formula & case & functional & remark & decadic logarithm of the reaction rate constant in cm³ per molecule per second at 100 °C in the high-pressure limit & decadic logarithm of the reaction rate constant in cm³ per molecule per second at 200 °C in the high-pressure limit & decadic logarithm of the reaction rate constant in cm³ per molecule per second at 300 °C in the high-pressure limit & decadic logarithm of the reaction rate constant in cm³ per molecule per second at 400 °C in the high-pressure limit \\
\hline
the gas-phase reaction Hf(CH3)2Cp2 + SiH(NH2)3 → HfH(CH3)2Cp + Si(NH2)3(cyclo[CHCHCHCHCH]) & second reactant: a molecular model of a hydride on nitride; surface modeled: silicon nitride & transition-state theory with Eckart tunneling on r2SCAN-D4//ωB97X-D3(BJ) & not checked against measurements; another of the model's groups binds in the highest saddle, which may lie too low & -36.3 & -32.2 & -29.5 & -27.5 \\
the gas-phase abstraction Ru(dmbd)(CO)3 + Br → Ru(CH3C(CH2)C(CH2)CH2)(CO)3 + HBr & dmbd: 2,3-dimethylbutadiene & transition-state theory with Eckart tunneling on PW6B95-D3(BJ)//ωB97X-D3(BJ) & not checked against measurements & -14.0 & -13.7 & -13.4 & -13.2 \\
exchange reaction SnH2Cl2(g) + BH3(g) → SnH3Cl(g) + BH2Cl(g) & - & transition-state theory with Eckart tunneling on r2SCAN-D4//ωB97X-D3(BJ) & not checked against measurements; overstated, as the saddle lies below the reactants & -11.9 & -12.2 & -12.3 & -12.4 \\
gas-phase proton-transfer reaction SiClF(CH3)2 + HF → SiClF2CH3 + CH4 & - & transition-state theory with Eckart tunneling on CCSD(T)//ωB97X-D3(BJ) & the same calculation in ωB97M-V missed its lab check on rates & -35.4 & -30.8 & -27.8 & -25.6 \\
gas-phase ligand exchange Co(Me-amd)2 + Al(CH3)3 → Co(Me-amd)(CH3) + Al(Me-amd)(CH3)2 & Me-amd: N,N'-dimethylacetamidinate & transition-state theory with Eckart tunneling on ωB97M-V//ωB97X-D3(BJ) & not checked against measurements; in ωB97M-V at 300 °C it's limited by collisions, so only an upper bound; overstated, as the saddle lies below the reactants & -9.5 & -9.5 & -9.7 & -10.2 \\
gas-phase proton-transfer reaction SiCl(CH3)3 + CH3SH → SiCl(CH3)2(SCH3) + CH4 & - & transition-state theory with Eckart tunneling on ωB97M-V//ωB97X-D3(BJ) & this method missed its lab check on rates & -44.9 & -38.5 & -34.3 & -31.4 \\
the gas-phase protolysis VCl4 + N2H4 → V(NH2NH)Cl3 + HCl & - & transition-state theory with Eckart tunneling on PW6B95-D3(BJ)//ωB97X-D3(BJ) & the same calculation in ωB97M-V missed its lab check on rates; overstated, as the saddle lies below the reactants & -12.2 & -12.6 & -12.9 & -13.1 \\
protonolysis of SiH2(N(CH3)2)(OCH3) by CH3OH in the gas phase, yielding SiH(N(CH3)2)(OCH3)2 and H2 & - & transition-state theory with Eckart tunneling on r2SCAN-D4//ωB97X-D3(BJ) & the same calculation in ωB97M-V missed its lab check on rates & -27.2 & -24.7 & -23.0 & -21.8 \\
gas-phase proton-transfer reaction SiH3F + H2 → SiH4 + HF & - & transition-state theory with Eckart tunneling on r2SCAN-D4//ωB97X-D3(BJ) & the same calculation in ωB97M-V missed its lab check on rates & -43.4 & -36.7 & -32.3 & -29.1 \\
abstraction reaction Zn(C2H5)2 + O → Zn(C2H4)(C2H5) + OH in the gas phase & - & transition-state theory with Eckart tunneling on PBE0-D3(BJ)//ωB97X-D3(BJ) & in ωB97M-V at 300 °C it's limited by collisions, so only an upper bound; overstated, as the saddle lies below the reactants; the pair may be trapped as a complex & -9.2 & -9.2 & -9.1 & -9.1 \\
vapor-phase protonolysis of Al(CH3CH(CH3)O)(CH3)(NH2) with NH3, yielding Al(CH3CH(CH3)O)(NH2)2 + CH4 & - & transition-state theory with Eckart tunneling on ωB97M-V//ωB97X-D3(BJ) & this method missed its lab check on rates & -19.0 & -17.9 & -17.1 & -16.5 \\
formation of Nb(SiF2CH3)(CH3)2Cl2 from Nb(CH3)3Cl2 and SiF2 via gas-phase insertion & - & transition-state theory with Eckart tunneling on r2SCAN-D4//ωB97X-D3(BJ) & the same calculation in ωB97M-V missed its lab check on rates; overstated, as the saddle lies below the reactants; may be far slower at low pressure & -12.9 & -13.0 & -13.1 & -13.1 \\
gas-phase oxidative addition RhCp(CO) + HF → RhHCpF(CO) & - & transition-state theory with Eckart tunneling on ωB97M-V//ωB97X-D3(BJ) & this method missed its lab check on rates; may be far slower at low pressure & -15.0 & -14.6 & -14.4 & -14.2 \\
exchange reaction GeH3CH3(g) + Al(CH3)3(g) → GeH2(CH3)2(g) + AlH(CH3)2(g) & - & transition-state theory with Eckart tunneling on PBE0-D3(BJ)//ωB97X-D3(BJ) & not checked against measurements & -27.9 & -25.1 & -23.2 & -21.8 \\
gas-phase reaction between V(N(CH3)2)4 and Si2H6 that forms VH(N(CH3)2)3 and CH3N(CH3)SiH2SiH3 & - & transition-state theory with Eckart tunneling on PW6B95-D3(BJ)//ωB97X-D3(BJ) & not checked against measurements & -21.7 & -20.4 & -19.5 & -18.9 \\
exchange reaction Sn(CH3)4(g) + AlCl3(g) → Sn(CH3)3Cl(g) + Al(CH3)Cl2(g) & - & transition-state theory with Eckart tunneling on ωB97M-V//ωB97X-D3(BJ) & not checked against measurements; overstated, as the saddle lies below the reactants & -15.6 & -15.4 & -15.2 & -15.1 \\